Simulation summary

Within DFT-PBE, BaU2Au6 [P6/mmm] is found to have a formation energy of -0.41 eV per atom.

In3Hf4Ta3O20 [P21] was studied in r2SCANh, where its formation energy equals -3.07 eV per atom.

Within DFT-r2SCAN, PtBi2 [Pnnm] is found to have a formation energy of -0.28 eV per atom.

monoclinic C<sub>3</sub>F<sub>6</sub>K<sub>2</sub>O<sub>4</sub> [Cm] was studied in PBE0, where its formation energy equals -1.92 eV per atom.

Within DFT-r2SCAN, KMnCr2S5 [C2/m] is found to have a formation energy of -1.09 eV per atom.

Within DFT-r2SCAN, tetragonal AgI<sub>2</sub>Na [P4/mmm] is found to have a formation energy of -0.86 eV per atom.

Within r2SCAN+U+rVV10, CsCrF4 [P-62m] is found to have a formation energy of -3.13 eV per atom.

Within r2SCAN+rVV10, KRuO2 [C2/m] is found to have a formation energy of -1.30 eV per atom.

trigonal I<sub>3</sub>La<sub>3</sub>Ru [P-31m] was studied in r2SCAN+rVV10, where its formation energy equals -1.11 eV per atom.

Within r2SCAN+U, cubic CrLu<sub>3</sub>O<sub>6</sub> [Ia-3] is found to have a formation energy of -3.50 eV per atom.

triclinic BrF [P1] was studied in r2SCAN+rVV10, where its formation energy equals -0.60 eV per atom.

tetragonal Ba<sub>2</sub>Cl<sub>5</sub>Cs [I4/mcm] was studied in DFT-PBE, where its formation energy equals -2.44 eV per atom.

cubic OsSeZr [F-43m] was studied in r2SCAN+rVV10, where its formation energy equals -0.38 eV per atom.

Within r2SCAN+rVV10, Rb2LiGdCl6 [Fm-3m] is found to have a formation energy of -2.46 eV per atom.

monoclinic BGaO<sub>5</sub>Sr<sub>2</sub> [C2] was studied in r2SCAN+U, where its formation energy equals -2.84 eV per atom.

orthorhombic Cs<sub>2</sub>CuO<sub>2</sub> [Immm] was studied in DFT-r2SCAN, where its formation energy equals -0.95 eV per atom.